Ga3Au2Sc3 (Cmcm, orthorhombic)
functional: DFT (r2SCAN)
unscreened plasma energy of free electrons: 3.16 eV
least unscreened plasma energy over polarisations: 2.54 eV
lowest plasmon: 13.77 eV
plasmonic quality −ε1/ε2 at 633 nm: 0.06
sunlight absorbed by an opaque piece: 44 %
daylight through a 10 nm film: 31 %

ordered BaMg2In1.5Al0.5 (P-4m2, tetragonal)
functional: DFT (r2SCAN)
unscreened plasma energy of free electrons: 4.46 eV
least unscreened plasma energy over polarisations: 3.88 eV
lowest plasmon: 10.20 eV
plasmonic quality −ε1/ε2 at 633 nm: 0.10
sunlight absorbed by an opaque piece: 40 %
daylight through a 10 nm film: 30 %

Al3PdLa3Ge2 (P-62m, hexagonal)
functional: DFT (r2SCAN)
unscreened plasma energy of free electrons: 2.65 eV
least unscreened plasma energy over polarisations: 2.53 eV
lowest plasmon: 13.64 eV
sunlight absorbed by an opaque piece: 46 %
daylight through a 10 nm film: 19 %
width of hyperbolic range: 0.00 eV

silver selenide (Ag2Se) (Cmcm, orthorhombic)
functional: DFT (r2SCAN)
unscreened plasma energy of free electrons: 1.69 eV
least unscreened plasma energy over polarisations: 0.98 eV
lowest plasmon: 12.03 eV
interband onset: 0.40 eV
sunlight absorbed by an opaque piece: 63 %
daylight through a 10 nm film: 37 %

SnGa4Cu3La2 (P-4m2, tetragonal)
functional: DFT (r2SCAN)
unscreened plasma energy of free electrons: 4.56 eV
least unscreened plasma energy over polarisations: 3.23 eV
lowest plasmon: 13.29 eV
plasmonic quality −ε1/ε2 at 633 nm: 0.00
sunlight absorbed by an opaque piece: 41 %
daylight through a 10 nm film: 22 %

BaEuPBr (R3m)
functional: r2SCAN+rVV10
unscreened plasma energy of free electrons: 0.61 eV
least unscreened plasma energy over polarisations: 0.54 eV
lowest plasmon: 11.65 eV
sunlight absorbed by an opaque piece: 80 %
daylight through a 10 nm film: 70 %
width of hyperbolic range: 0.00 eV

Au4Cu3Mg (Pmma, orthorhombic)
functional: DFT (r2SCAN)
unscreened plasma energy of free electrons: 7.00 eV
least unscreened plasma energy over polarisations: 6.84 eV
plasmonic quality −ε1/ε2 at 633 nm: 1.6
sunlight absorbed by an opaque piece: 21 %
daylight through a 10 nm film: 40 %
width of hyperbolic range: 0.00 eV

Ba2Ni2In3 (C2/m)
functional: DFT (r2SCAN)
unscreened plasma energy of free electrons: 3.10 eV
least unscreened plasma energy over polarisations: 2.57 eV
lowest plasmon: 10.18 eV
plasmonic quality −ε1/ε2 at 633 nm: 0.01
sunlight absorbed by an opaque piece: 45 %
daylight through a 10 nm film: 30 %